DFT results

With MS-B86bl, we obtain for Sr4SbPBr2 [I-4m2] a ΔEf of -1.54 eV/atom.

Calculations on LaNiIn2Si [Imm2, orthorhombic] with WC (remark: doubtful: it includes the strain energy of another functional's geometry) yield a ΔEf of -0.36 eV/atom.

With PBEsol, we obtain for LiYTe2 [P4/mmm, tetragonal] a ΔEf of -1.22 eV/atom.

With r²SCAN-L, we obtain for Y3HfN4 [Cmmm, orthorhombic] a ΔEf of -1.94 eV/atom.